An ultrathin sheet of Hf2 Se6 Zr1 (space group No. 12) (1-layer) was studied in HSE06@PBE, where its ionization potential (IP) equals 5.9 eV.